Sr4Ni3AuIn4 in Pm by DFT (LDA) → electronic density of states near the Fermi level (within about 0.4 eV) 0.637 states/eV per atom